Simulation summary

compound  symmetry  method  atomic volume [Å^3/atom]
HfSnO4  Cmmm  HSE06  12.3
K4OBrI  I4mm  optB88-vdW  32.5